DFT results

We ran DFT-r2SCAN on trigonal Cs$_2$PuF$_6$ (space group P$\bar{3}$m1, no. 164) and found that its site-projected magnetic moment of Pu is 3.51 Bohr magnetons.
When rhombohedral TlPu$_3$Br$_8$ (space group R$\bar{3}$m, no. 166) is calculated with r2SCAN+U, the heat of formation is -1.78 eV/atom.
When orthorhombic Mn$_4$Pd$_5$Cu (space group Pmmm, no. 47) is calculated with r2SCAN + SOC, the magnetocrystalline anisotropy coefficient is 0.56 MJ/m³ and the magneto-crystalline anisotropy energy E$_{MCA}$ is 0.13 meV per magnetic atom.
We ran DFT-r2SCAN on rhombohedral K$_4$Sc$_3$RuO$_8$ (space group R$\bar{3}$m, no. 166) and found that its hole effective mass in the ab plane is 4.0 m₀ and its effective hole mass along the crystallographic c axis is 29 m₀.
When rhombohedral NaTlPb$_2$Br$_6$ (space group R3, no. 146) is calculated with r2SCAN+rVV10, the occupation n_4p per Br atom is 5.5 and the occupied Br 4p band center relative to the valence band maximum is -1.89 eV.
When triclinic C$_{26}$H$_{24}$N$_6$O$_4$ (space group P$\bar{1}$, no. 2) is calculated with r2SCAN + SOC, the spin-splitting energy ΔE (VB) is 0.00 meV, the α (VB spin splitting) is 0.00 eV Å, the spin splitting of the conduction band is 0.00 meV and the spin-splitting coefficient α$_{CB}$ is 0.00 eV Å.
When NH4Sc(NH3)F4 (space group C2) is calculated with r2SCAN+rVV10, the heat of formation is -1.76 eV/atom.
We ran r2SCAN+U on Mg3Cr2O8 (space group C2221) and found that its energy separation between the spin-up and spin-down valence band maxima is 1.94 eV and its opposite-spin conduction band edge above the CBM is 1.18 eV.
We ran r2SCAN shifted to the HSE06 gap on orthorhombic magnesium sulphate (MgSO$_4$) (space group Pmn2$_1$, no. 31) and found that its n(0) is 1.62, its electronic part of the relative permittivity (ε$_{el}$) is 2.62, its index of refraction n for 589 nm light is 1.63, its optical anisotropy Δn in the long-wavelength limit is 0.030, its birefringence (λ = 589 nm) is 0.031 and its Abbe's number is 91. In experiments on MgSO4 (rhombic), the refractive index is 1.56 (at 589 nm).
We ran DFT-HSE06 on monoclinic K$_2$Au$_2$NpSe$_4$ (space group C2/m, no. 12) and found that its calculated band-gap energy is 1.06 eV.
We ran DFT-r2SCAN on tetragonal Y$_2$MgPd$_9$ (space group P4/mmm, no. 123) and found that its distance between the nearest magnesium and palladium atoms is 2.77 Å, its shortest Pd–Pd distance is 2.77 Å and its distance between the nearest yttrium and palladium atoms is 2.87 Å.
When monoclinic BaPbHgO$_2$Br$_2$ (space group Cm, no. 8) is calculated with r2SCAN+rVV10, the effective electron mass at 14° to the ab-plane normal is 0.60 m₀, the effective electron mass in the b direction is 0.66 m₀ and the conduction-band effective mass at 14° from the a axis is 2.5 m₀.